[r²SCAN] TiNi₃ intermetallic in Pmmn: DOS near EF (about ±0.2 eV) = 0.467 states/eV per atom, Voigt–Reuss–Hill shear modulus = 85.11 GPa, isotropic Young's modulus in the Voigt–Reuss–Hill (VRH) scheme = 224.9 GPa, polycrystalline Poisson's ratio ν (Hill average) = 0.321, speed of sound (longitudinal, polycrystalline) = 6.313 km/s, shear sound speed (polycrystalline) = 3.239 km/s